Calculated properties

InGaZnO4 (amorphous), O atom (bonded to 2 In, 1 Ga and 1 Zn; 2.96 Å from the defect) at interstitial H (charge -1; as H on metal; nearest metals Ga at 1.6 Å, In at 2.5 Å, In at 2.8 Å, In at 3.1 Å and Ga at 3.2 Å) by LAK on r2SCAN geometries (remark: such values missed their lab check; a learned potential made the glass; usually not the lowest form at this charge) => ¹⁷O C_Q -2.98 MHz